Computed values

With r2SCAN meta-GGA, we obtain for the In/InGaAs2 (110) contact an interface energy of 0.346 J/m².